Simulation summary

## Zn3CdS4 [Pm]
DFT (PBEsol) results
harmonic mean of the directional hole effective masses: 0.411 m₀
mixing enthalpy with respect to R3m CdS and R3m ZnS: 16.76 meV per atom

## Sc2Ga3AlN6 [No. 65]
DFT (LDA) results
remark: doubtful: the gap is so narrow that the bands may be inverted
harmonic mean of the directional hole effective masses: 0.382 m₀

## BaCaB4F16 [C2/m]
N12-SX results
remark: doubtful
harmonic mean of the directional hole effective masses: 4.519 m₀

## Zr2Ni2GaSb [No. 122]
PBEsol+U results
remark: doubtful: the gap is so narrow that the bands may be inverted
harmonic mean of the directional hole effective masses: 0.721 m₀

## Zn2HfSiO6 [R3]
hybrid DFT (HSE06) results
remark: doubtful: two programs disagree under PBEsol
harmonic mean of the directional hole effective masses: 3.131 m₀

## BaSrAl4S8 [No. 21]
DFT (PBEsol) results
harmonic mean of the directional hole effective masses: 0.890 m₀
Voigt–Reuss–Hill shear modulus: 21.80 GPa
E_VRH: 54.97 GPa
maximum zone-centre phonon frequency ω_max of the modelled cell: 512.1 cm-1
mixing enthalpy with respect to Cccm BaAl2S4 and Cccm SrAl2S4: 1.787 meV per atom
ν (Hill average): 0.261

## LuScCu2O2SeS [Imm2]
DFT (r2SCAN) results
harmonic mean of the directional hole effective masses: 0.723 m₀

## Cs4PdPtTe4 [No. 12]
DFT (PBEsol) results
harmonic mean of the directional hole effective masses: 1.022 m₀
maximum zone-centre phonon frequency ω_max of the modelled cell: 199.2 cm-1
mixing enthalpy with respect to Immm Cs2PdTe2 and Immm Cs2PtTe2: 1.693 meV per atom

## Al2In2PAsSb2 [No. 38]
OFR2 results
harmonic mean of the directional hole effective masses: 0.131 m₀
mixing enthalpy with respect to Amm2 Al4PAsSb2 and Amm2 In4PAsSb2: 8.204 meV per atom

## LiCrSe2 [R-3m]
DFT (PBEsol) results
remark: doubtful
harmonic mean of the directional hole effective masses: 1.605 m₀

## Cs2MgBr4 [No. 139]
MS1 results
remark: doubtful
harmonic mean of the directional hole effective masses: 1.778 m₀

## PbTiO3 [P21/m]
HSE06+D3 results
harmonic mean of the directional hole effective masses: 1.083 m₀

## Zn2WMoN4 [P-6m2]
DFT (PBEsol) results
remark: doubtful: the gap is so narrow that the bands may be inverted
harmonic mean of the directional hole effective masses: 0.734 m₀

## CaPb2Te3 [No. 71]
vdW-DF3-opt1 results
harmonic mean of the directional hole effective masses: 0.168 m₀

## CsRbLa2O4 [No. 187]
DFT (r2SCAN) results
harmonic mean of the directional hole effective masses: 1.642 m₀

## Ca5MgSe6 [No. 189]
DFT (r2SCAN) results
harmonic mean of the directional hole effective masses: 0.458 m₀